Simulation summary

1. Pb2ZrO6 [P-3m1]: MACE-MPA-0 (machine-learned potential) formation energy from the elements -1.73 eV per atom
2. CaAu5Si2 [Immm]: LDA (remark: doubtful: it includes the strain energy of another functional's geometry) formation energy from the elements -0.36 eV per atom
3. PdPtSi2 [P4mm]: LDA formation energy from the elements -0.64 eV per atom
4. C6Al2Cl10N2Se4 [P-1]: HSE06+D3(BJ) (remark: doubtful: it includes the strain energy of another functional's geometry) formation energy from the elements -0.51 eV per atom
5. TiV4Pt3 [Cmmm]: LDA (remark: doubtful: it includes the strain energy of another functional's geometry) formation energy from the elements -0.44 eV per atom
6. W2CoNi2Si4 [P3m1]: HSE06 formation energy from the elements 0.06 eV per atom
7. TiAgCu2 [Pmm2]: r2SCAN formation energy from the elements 0.13 eV per atom
8. In4Al3NSb6 [R3m]: PBEsol formation energy from the elements 0.07 eV per atom
9. MoWGe4 [F222]: LAK (remark: doubtful: it includes the strain energy of another functional's geometry) formation energy from the elements 0.24 eV per atom
10. ZrTi5AlAs2 [Amm2]: HSE06 formation energy from the elements -0.69 eV per atom
11. BaPdSn2 [Cmcm]: r2SCAN formation energy from the elements -0.75 eV per atom
12. MoIr3Si5 [P3m1]: r2SCAN+rVV10 formation energy from the elements -0.47 eV per atom
13. NiCu4Ag4 [I4/mmm]: r2SCAN formation energy from the elements 0.16 eV per atom
14. Re4Fe2PdNi3 [P4mm]: LDA (remark: doubtful: it includes the strain energy of another functional's geometry) formation energy from the elements 0.15 eV per atom
15. LiAu2F6 [P321]: SevenNet-l3i5 (machine-learned potential) formation energy from the elements -1.37 eV per atom
16. Cr2SbTe6 [P-31m]: PBEsol formation energy from the elements -0.11 eV per atom
17. SrCaMgH6 [P3m1]: WC formation energy from the elements -0.56 eV per atom
18. Ga2B2N3Sb [R3m]: PET-OMAD-S (machine-learned potential) formation energy from the elements -0.12 eV per atom
19. Ti4AlSn [P-6m2]: PBEsol formation energy from the elements -0.35 eV per atom
20. Y2S2Te [Immm]: r2SCAN formation energy from the elements -2.19 eV per atom
21. Hf2NbSe6 [C2/m]: vdW-DF (remark: doubtful: it includes the strain energy of another functional's geometry) formation energy from the elements -1.13 eV per atom
22. Mn2PtPdNi4 [Pmm2]: PBEsol formation energy from the elements -0.14 eV per atom
23. AlB4N3P2 [Fmm2]: r2SCAN (remark: doubtful: it includes the strain energy of another functional's geometry) formation energy from the elements -0.43 eV per atom
24. Rb2Mn2Nb4O13 [C2/m]: PBE+U formation energy from the elements -2.79 eV per atom